r2SCAN molecular dynamics gives the recoil ejection of Cu from the surface of clean (100) surface of copper (kick along the outward normal to the Cu atom, which has 8 Cu-Cu bonds to the surface and is outermost, 1.01 nm² cell at 0 K) (remark: not checked against measurements) an outward E_kin of Cu after escape (estimate for 6.66 eV recoil) of 1.84 eV.